First-principles data

When an ordered Ge₀.₂Si₀.₈(001) slab [No. 141] (20.5 Å layer with hydrogen surface passivation) is calculated with DFT (PBEsol), the EA is 4.11 eV.